crystal & system & method & remark & reaction energy, ΔE [eV] \\
\hline
an As dangling bond (backed by one As, one Ga and one In) near the interface of Al2O3 on As-terminated In0.5Ga0.5As(001) & 1.4 Å into the In0.5Ga0.5As from interface 2, the lower As-terminated (001) face of In0.5Ga0.5As against Al2O3, total charge 0, reaction: As-F + H2O → As-OH + HF & HISS & one path at one site in one model; the bonds that change differ from those named; an end point may not be fully relaxed; the path dips below its end; the end differs between HSE06 and r2SCAN; not checked against measurements & 0.84 \\